Crystal & Case & Functional & Force pulling the WCl back (at 16.14 fs) [eV/Å] & Force pulling the WCl back (at 33.46 fs) [eV/Å] & Force pulling the WCl back (at 52.17 fs) [eV/Å] & Force pulling the WCl back (at 71.94 fs) [eV/Å] & Force pulling the WCl back (at 94.35 fs) [eV/Å] & Force pulling the WCl back (at 124.47 fs) [eV/Å] \\
\hline
initially bare W(110), then modified (added Cl: 3.5 per nm²) & recoil ejection of WCl from the surface, kick along the outward normal to the group WCl as a whole with ligands that it shared with its neighbours, which has 10 W-W and 2 Cl-W bonds to the surface and whose W lies 1.91 Å below the highest atom, 0.85 nm² cell at 0 K, one trajectory after a recoil of 12.74 eV & r²SCAN molecular dynamics & 3.76 & 3.49 & 4.51 & 3.40 & 3.07 & 2.41 \\